DFT results

* SiN(CH3)2 adsorbed on Si-terminated TiSi(210) (axes b < c < a): rev-vdW-DF2 shortest N-Ti distance (adsorbate N, surface Ti) 2.19 Å, nearest-neighbor distance from adsorbate Si to surface Si 2.40 Å, shortest Si-Ti distance (adsorbate Si, surface Ti) 2.58 Å, C-N bond length of the adsorbed species 1.48 Å, N-Si bond length of the adsorbed species 1.86 Å